First-principles data

We ran B2GP-PLYP-D3(BJ)//ωB97X-D3(BJ) on the gas-phase dissociative electron attachment e⁻ + ZrCp(NMe2) → Zr(NMe2) + Cp⁻ (remark: not checked against measurements; a ground state's spin is unsure) and found that its thermochemical threshold energy at 0 K is 2.73 eV.

When the gas-phase ion-pair formation e⁻ + SnEtCl2 → SnEtCl⁺ + Cl⁻ + e⁻ is calculated with PBE0-D3(BJ)//ωB97X-D3(BJ) (remark: not checked against measurements), the thermochemical threshold energy at 0 K is 7.17 eV.

We ran ωB97M-V//ωB97X-D3(BJ) on the gas-phase dissociative ionization e⁻ + SiO → Si + O⁺ + 2 e⁻ (remark: not checked against measurements; unsure, as CCSD(T) disagrees) and found that its thermochemical threshold energy at 0 K is 22.04 eV.

We ran r²SCAN-D4//ωB97X-D3(BJ) on the gas-phase dissociative ionization e⁻ + SiMe2(OiPr) → SiMe2⁺ + OiPr + 2 e⁻ (remark: not checked against measurements) and found that its thermochemical threshold energy at 0 K is 11.41 eV.